First-principles data

compound  symmetry  case  method  result
Ru  P6_3/mmc  freestanding 1.49 nm (0001) film, 7-layer slab  PBEsol + non-self-consistent spin-orbit coupling on rescaled r2SCAN geometries  density of states at the Fermi level 1.05 states/(eV atom)
PTa  I4_1md  isolated [100] wire in vacuum, 0.98 nm in diameter,, 16 atoms per unit cell, composition Ta8P8  PBEsol on rescaled r2SCAN geometries  density of states at the Fermi level 0.436 states/(eV atom)
AlRu  Pm-3m  freestanding 0.63 nm (110) film, 3-atomic-layer slab, ordered F adsorption on the top side at a coverage of 7.9 × 10¹⁴ atoms/cm²  RPBE on rescaled r2SCAN geometries  density of states at the Fermi level (per atom of the conductor) 1.01 states/(eV atom)
AlRh  Pm-3m  freestanding 0.63 nm (110) film, 3-atomic-layer slab, ordered H adsorption on the top side at a coverage of 8 × 10¹⁴ atoms/cm²  r2SCAN meta-GGA  density of states at the Fermi level (per atom of the conductor) 0.414 states/(eV atom)